First-principles data

| compound | space group | case | method | remark | surface energy σ [J/m^2] |
|---|---|---|---|---|---|
| (010)-oriented monoclinic Mg13Mn surface | C2/m | 8.7 Å thick | r2SCAN | not the ground state | 0.82 |
| (100)-oriented tetragonal CaFeNiSi2 surface | I-4m2 | 5.8 Å thick | WC | doubtful: it includes the strain energy of another functional's geometry | 1.92 |